Site-exchange disorder in cobalt silicide Co2Si [Pnma] (Bragg–Williams S = 0.74 (1 perfect order, 0 complete disorder), ferromagnetic initial moments, no thermal vibrations, orientationally averaged, spin-up and spin-down channels conducting in parallel) was studied in LDA + Kubo-Greenwood on PBEsol geometries (remark: not checked against measurements; may be somewhat high, as the method gives the perfect crystal a resistivity too; spin mixing could raise it; the host has few or slow carriers, so it may be off severalfold; any ferromagnetism of this host is weak, and may not be real), where its residual electrical resistivity equals 158 μΩ-cm.